1. MgInNpBr6 in P-31c, trigonal: r2SCAN+U net magnetic moment 0.44 μB/atom
2. Ca8In2Bi in Immm, orthorhombic: DFT-r2SCAN net magnetic moment 0.14 μB/atom
3. Bi2MnFeO6 in P1, triclinic: r2SCAN+U net magnetic moment 0.00 μB/atom
4. Ni15IrGe4 in P4/mmm, tetragonal: DFT-r2SCAN net magnetic moment 0.24 μB/atom